Simulation summary

Calculations on a manganese-for-gallium substitution in wurtzite gallium mononitride (defect charge -1, spin magnetic moment 5 μ$_{B}$) with DFT (r2SCAN) yield a smallest eigenvalue of the on-site force-constant matrix of Mn of 11.9 eV/Å², an intermediate principal value of the onsite force-constant tensor Φ$_{ii}$ of the manganese atom of 11.9 eV/Å² and an on-site spring constant k$_{max}$ of manganese in the direction of greatest stiffness of 12.0 eV/Å².